Simulation summary

crystal	space group	theory	result
HgB₁₈As₄P₁₆	P4̄2m	r2SCAN	atomic volume 13 A^3/atom
K3TlNbO3F3	I4mm	G0W0 from r2SCAN (with r2SCAN's spin-orbit coupling added)	smallest direct bandgap in single-shot GW (G₀W₀) with spin–orbit effects 4.57 eV; theoretical offset of the smallest direct gap above the band gap in G0W0 with SOC 0.94 eV